Calculated properties

| crystal | symmetry | system | method | remark | result |
|---|---|---|---|---|---|
| Cd₂SeTe | R3m | - | revPBE | doubtful: it includes the strain energy of another functional's geometry | relative total energy (P3m1 phase taken as zero) -2.66 meV atom⁻¹ |
| PbSi₅C₃Ge₃ | P3m1 | at p = 8 GPa | DFT (r2SCAN) | doubtful | DOS near EF (about ±0.4 eV) 0.252 states/eV per atom |
| Co₂NiPt | I4/mmm | - | DFT-PBEsol | - | crystallographic density Dx 13.20 g/cm3; mean NN distance 2.529 Å; a 3.576 Å; unit-cell parameter c 7.311 Å; average Pt-site bond length (12 nearest neighbors) 2.548 Å |
| TiHfSiGe | Pmm2 | - | DFT-PBEsol | - | crystallographic density Dx 8.336 g/cm3; mean NN distance 2.664 Å; a 3.754 Å; b 7.624 Å; unit-cell parameter c 4.553 Å; average Hf-site bond length (12 nearest neighbors) 2.865 Å |
| Sb2S3 | - | sheet, -2% uniaxial strain in its plane, at right angles to a shortest lattice vector | DFT-PBEsol | - | a 3.809 Å; b 10.49 Å; mean NN distance 2.512 Å; thickness between the outermost atoms 5.088 Å; d_min(Sb–first shell) 2.436 Å; d_max from Sb to its first coordination shell 2.894 Å |
| MnZnPCl | - | sheet | HSE03 | not the ground state | highest spin moment of any atom 4.474 μB |
| CaMnBi2 | P4/nmm | +1.5% shear strain between [110] and [001] | MACE-MPA-0 (machine-learned potential) | not the ground state | strain-induced change in total energy 0.382 meV atom⁻¹; shear stress component 0.293 GPa |
| NbTi₃Si₃Ge | Pm | - | DFT-PBE | - | DOS near EF (about ±0.2 eV) 0.584 states/eV per atom |